Computed values

Formula  System  Method  Remark  log10(k_des/s⁻¹) of the gaseous product at 250 °C
amorphous SiO2 bearing 4.1 fluorine atoms per square nanometer  reaction Ru(tmm)(CO)3 → Ru(tmm)(CO)2* + CO (Ru(tmm)(CO)3 = tricarbonyl(trimethylenemethane)ruthenium), 10 Pa gas pressure, 1.45 nm² cell  transition-state theory on optB88-vdW//r2SCAN+rVV10  not checked against measurements; one patch of a glass that a learned potential made; the slab has a lower form  13.0